DFT results

bare hexagonal La2O3(0001), surface O atom (bonded to O and 4 La; 2.3 Å below the adsorbate-free surface's top heavy atom) beside reacted XeF2 (split into Xe (on La) and 2 × F (on La)), coverage 0.83 per nm² by r2SCAN ΔSCF on r2SCAN+rVV10 geometries (remark: its lab check passed, but had no case like this; other products may be lower; a little less sure, as it converged slowly) → O 1s BE (vs. E<sub>vac</sub> of the adsorbate-free surface, one-point calibration to experiment) 536.12 eV
bare cubic TaN(100), distorted, intact adsorbed AsH3, coverage 0.65 per nm² by r2SCAN on r2SCAN+rVV10 geometries (remark: the thin slab distorts; the surface is metastable, as it has a lower form; at best metastable, as a reacted form is lower) → work function Φ of the adsorbate/substrate system 2.94 eV
the reaction HCOOH* → HCOO* + H* on Ru(10-15) precovered with 0.6 cymene per nm², 1.69 nm² cell, cymene: p-cymene by harmonic transition-state theory on optB88-vdW//rev-vdW-DF2 (remark: the same calculation in rev-vdW-DF2 missed its lab check on clean surfaces' barriers; the search may have missed a lower arrangement of the layer) → log10 k<sub>b</sub> (s⁻¹ per site, unit coverages) at 300 °C -3.9
(11-20) surface of α-AlF<sub>3</sub>, reaction Al(C2H5)* + F* + C2H6(g) → Al(C2H5)2* + HF(g) at a top Al atom (originally bonded to 5 F), 1.39 nm² cell by ωB97M-V//r2SCAN+rVV10 (remark: not checked against measurements; a state may be metastable) → ΔE<sub>uptake</sub> of the ligand 3.35 eV
a-In–Ga–Zn–O with cation ratio In:Ga:Zn = 2:1:3, In atom (bonded to 5 O at 2.10 to 2.28 Å), defect-free, quenched sample 4 by HSE06 on r2SCAN geometries (remark: such values missed their lab check, which had only other elements; a learned potential made the glass) → QCC C_Q for In-115 269 MHz
a-InGaZnO<sub>4</sub> at a low density of 5.53 g/cm³, Ga atom (bonded to 4 O; 3.35 Å from the defect) at two interstitial H from a split H2 (charge 0; as one H on metal and a hydroxyl; the metals nearest to either H are Zn at 1.6 Å, Ga at 2.4 Å, Zn at 2.5 Å, Ga at 2.6 Å and Zn at 2.7 Å) by r²SCAN (remark: such values missed their lab check; a learned potential made the glass) → ⁷¹Ga quadrupole coupling constant (C_Q) -19.2 MHz, EFG asymmetry parameter η 0.09
acid hydrolysis of the Al–P bond in the AlP cluster model AlCl2(H2O)-PH2 by aqueous H3O⁺, 3 further explicit waters, etchant at 1 mol/L, hydrolysis by r2SCAN-D4/SMD//B3LYP-D4 (remark: this method missed its lab check; the vibrations don't confirm a saddle; includes the metal's uptake of water; the metal may hold too few waters) → Gibbs free energy of TS2 (Al–P bond cleavage) relative to the separated reactants at 25 °C -63.4 kJ mol⁻¹
Ga vacancy with added 3 H near the interface of Al<sub>2</sub>O<sub>3</sub> on GaN(0001), 0.8 Å into the GaN from interface 1, the Ga face, (0001), of GaN against Al2O3 by HISS (remark: one site in one model; the defect moves or rebonds away from this site; includes a wider rearrangement of the stack; not checked against measurements) → total detachment energy of 3 H to free atoms at unchanged charge state +3 10.73 eV, total detachment energy of 3 H to free atoms at unchanged charge state +2 10.73 eV, total detachment energy of 3 H to free atoms at unchanged charge state +1 12.96 eV
WF<sub>6</sub> on AlN(10-10) with OH on all top Al sites and H on all top N sites, one per site, coverage 1.08 per nm², intact by rev-vdW-DF2//r2SCAN+rVV10 (remark: not checked against measurements; partly dissociated, with a bond stretched by over 18%; the surface is metastable, as it has a lower form; at best metastable, as a reacted form is lower in r2SCAN+rVV10; a bond of the surface opens) → binding energy to the surface (negative if bound) -1.01 eV
low-cristobalite SiO<sub>2</sub>(101) with 4.9 Si-H per square nanometre, etch step (*O)3SiH + HF(g) + H2O(g) → (*O)2SiHF + *OH + H2O(g) (HF breaking the Si-O back bond, with H2O as the proton's relay), 1.63 nm² cell by r2SCAN+rVV10 (remark: this method missed its lab check on barriers; a better way to the gas may need less) → effective barrier (largest energy rise from an earlier to a later state along the pathway, including desorption) 0.86 eV
chlorine-passivated Si<sub>0.5</sub>Ge<sub>0.5</sub>(100)-2×1 surface (one Cl on each dimer atom), surface Si atom (bonded to Si and 2 Ge, and to O of the adsorbate; 2.7 Å below the adsorbate-free surface's top heavy atom) beside intact adsorbed O2, coverage 0.82 per nm² by r2SCAN ΔSCF on r2SCAN+rVV10 geometries (remark: one random arrangement of the alloy; at best metastable, as a reacted form is lower; a bond of the surface opens) → Si 2p3/2 BE (vs. E<sub>vac</sub> of the adsorbate-free surface, one-point calibration to experiment) 105.86 eV, ΔBE(Si 2p3/2) vs. the substrate peak 0.55 eV, Si 2p3/2 CLS in the initial-state approximation, relative to the substrate peak 0.40 eV, final-state contribution to the Si 2p3/2 core-level shift relative to the substrate peak 0.15 eV
amorphous ternary oxide containing gallium and zinc in a mole ratio of 1 to 2, Zn atom (bonded to 4 O; 2.83 Å from the defect) at interstitial H (charge -1; as a hydroxyl; nearest metals Zn at 2.5 Å, Ga at 2.5 Å, Zn at 2.6 Å, Ga at 2.7 Å and Zn at 2.8 Å) by r²SCAN (remark: such values missed their lab check; a learned potential made the glass; it may ionize in a larger cell; metals trap two of the electrons, and in HSE06 such forms are almost never as stable as charge +1) → ⁶⁷Zn C_Q 21.2 MHz, EFG asymmetry parameter η 0.87
amorphous ternary oxide containing indium and gallium in a mole ratio of 1 to 5, Ga atom (bonded to 4 O; to 5 O without the defect; 3.65 Å from the defect) at interstitial H (charge -1; as a hydroxyl; nearest metals Ga at 2.4 Å, Ga at 2.6 Å, Ga at 2.7 Å, Ga at 2.7 Å and Ga at 2.8 Å) by r²SCAN (remark: not checked against measurements; a learned potential made the glass; metals trap two of the electrons, and in HSE06 such forms are almost never as stable as charge +1; without the cell's charged background, about 0.2 eV higher per unit of positive charge; with the core hole its sign may differ) → Ga 1s XPS binding energy shift (initial-state approximation) referenced to the mean of all Ga sites in the defect-free film 0.31 eV, change in the atom's initial-state Ga 1s binding energy on introducing the defect 0.23 eV
O vacancy close to the interface between SiO<sub>2</sub> and 4H-SiC(1-100), 2.0 Å into the amorphous SiO2 from interface 1, at a site bonded to 2 Si by HSE06 (remark: one site in one model; one charge is only metastable; this method missed its lab check) → thermodynamic transition level ε(+2/+1) relative to the 4H-SiC valence band maximum -0.08 eV, E<sub>CBM</sub> − ε(+2/+1) in 4H-SiC 3.21 eV, defect level (+2/+1) above E<sub>V</sub> of a-SiO<sub>2</sub> 2.12 eV, CTL (+2/+1) depth below the a-SiO<sub>2</sub> CBM 5.35 eV
the aqueous oxidation of the Si-Si bond of SiH(SiH3)2-SiH3 (a cluster model of silicon) by HO2⁻, no further explicit waters, etchant at 1 mol/L, multistep oxidation by B3LYP-D4/C-PCM (remark: this method missed its lab check; with so few waters the barrier may be far off) → ΔG at 25 °C from the lower to the upper of the two points defining the ωB97M-V barrier 13.7 kJ mol⁻¹
C substituting for O near the a-SiO<sub>2</sub>/a-InGaZnO<sub>4</sub> interface, 1.2 Å into the amorphous SiO2 from interface 1 by HSE06 (remark: one site in one model; shallow levels aren't counted; includes a wider rearrangement of the stack; its depth differs with its charge) → stable charge state at the VBM of amorphous InGaZnO<sub>4</sub> 6 e, thermodynamically stable charge state for E<sub>F</sub> at the a-InGaZnO<sub>4</sub> CBM 2 e
theta-Al<sub>2</sub>O<sub>3</sub>, Al monovacancy paired with a Mg substitutional on Al, charge -1, spin 3/2, on the Al site with 4 O at a mean 1.77 Å and the Al site with 6 O at a mean 1.93 Å, about Cs symmetry, nucleus: Mg with 6 O at 1.99 to 2.15 Å, part of the defect, 3.56 Å from the atom with the most spin by DD-PBE0 on HSE06 geometries (remark: the ground state is unsure) → magnesium-25 quadrupole coupling constant eQV_zz/h -4.69 MHz, atomic spin population (Voronoi partitioning) 0.000 electrons
fluorinated (111) facet of bixbyite Y<sub>2</sub>O<sub>3</sub> carrying 3.1 F per square nanometre, ligand transfer F* + BCl3 → Cl* + BFCl2, which hands Cl to a top Y atom (originally bonded to 3 O and 3 F), 1.94 nm² cell by r2SCAN+rVV10 → r(Cl-Y) at the TS, bond formed 2.83 Å, r(B-F) at the TS, bond formed 1.38 Å, B-Cl separation at the saddle point (bond broken in the reaction) 2.00 Å, F-Y separation at the saddle point (bond broken in the reaction) 4.61 Å, minimum possible magnitude of the TS imaginary frequency 45 1/cm
2H-MoSe<sub>2</sub>, interstitial Li atom, with the pure elements as reservoirs by r2SCAN+rVV10 with HSE06 band edges (remark: a lower state may be missing; not checked against measurements) → formation energy (E<sub>F</sub> = E<sub>g</sub>/2) -0.90 eV, most stable charge state with the Fermi level at midgap 1 e
the aqueous cleavage of the W-N bond of WO2(OH)-NHWO2OH (a cluster model of the oxidised surface of a nitride of W) by HF with H3O⁺, 3 further explicit waters, etchant at 1 mol/L, its parts already together, a path on which the metal first binds the new group by r2SCAN-D4/SMD//B3LYP-D4 (remark: this method missed its lab check; the metal has fewer neighbors than in many solids, so may react far more easily than its film; the metal may hold too few waters; ωB97M-V's barriers on metals are below measured ones; forms with a further bridge, which can be much lower, were left out) → largest free energy barrier at 25 °C measured from the reactants or any preceding minimum 22.7 kJ mol⁻¹, log10 of the per-bond transition state theory rate in s⁻¹ at 25 °C with 1 M preformed etchant complex 8.8
polar Pca2_1 Hf<sub>0.5</sub>Zr<sub>0.5</sub>O<sub>2</sub>(001) slab between the Ti faces of two TiN(111) electrodes shorted together, 8 cation planes thick, ordered alloy, rock-salt TiN strained to fit the film, abrupt single-domain model, polarization counted from cubic fluorite, polarized from bottom to top, with one O vacancy in the outermost layer at the top interface, one per 79 Å², neutral cell by r2SCAN+rVV10 (remark: not checked against measurements; the film became distorted at an interface) → ΔN<sub>e</sub> (Bader, defect to bottom electrode's own atoms) -0.02, excess Bader electron count due to the defect, summed over the top electrode's own atoms -0.06
monoclinic (P21/c) ZrO2 with Si on 3.12% of the cation sites and Ce on 3.12% of the cation sites, stress-free, one quasi-random Zr30SiCeO64 cell by r2SCAN+rVV10 → Q<sub>Bader</sub>(Si), mean 3.29 e, Q<sub>Bader</sub>(Zr), mean 2.68 e, Q<sub>Bader</sub>(Ce), mean 2.41 e, Q<sub>Bader</sub>(O), mean -1.35 e
monoclinic ZrO<sub>2</sub> (P2<sub>1</sub>/c, no. 14), N substitutional on O paired with a Ge substitutional on Zr, in its lowest form at each charge by HSE06 (remark: not checked against measurements) → lowest diagonal component of the elastic dipole tensor in its principal axes, for charge state +3 and a Fermi level at the valence band edge (positive if it swells the crystal) -0.7 eV, elastic dipole P<sub>mid</sub> (intermediate eigenvalue, positive for outward expansion of the crystal), charge +3, E<sub>F</sub> = VBM 4.2 eV, P<sub>max</sub>(q = +3, E<sub>F</sub> = E<sub>VBM</sub>), largest eigenvalue of the elastic dipole tensor (positive = expansion) 7.8 eV
amorphous ternary oxide containing gallium and zinc in a mole ratio of 1 to 5, Zn atom (bonded to 4 O; 1.80 Å from the defect) at an O vacancy (charge +2; the missing O was bonded to 1 Ga and 3 Zn; nearest metals Zn at 1.8 Å, Zn at 2.1 Å, Zn at 2.3 Å, Ga at 2.5 Å and Zn at 3.2 Å) by r²SCAN (remark: not checked against measurements; a learned potential made the glass; without the cell's charged background, about 0.2 eV higher per unit of positive charge; with the core hole its sign may differ) → Zn 1s XPS binding energy shift (initial-state approximation) referenced to the mean of all Zn sites in the defect-free film 0.16 eV, change in the atom's initial-state Zn 1s binding energy on introducing the defect 0.12 eV